Computed values

amorphous In-Ge oxide (In:Ge = 5:1)
functional: r2SCAN meta-GGA
remark: a learned potential made the glass; not checked against measurements
percentage of In atoms with coordination number 4: 2 %
percentage of In atoms with coordination number 5: 41 %
percentage of In atoms with coordination number 6: 54 %
percentage of In atoms with coordination number 7: 3 %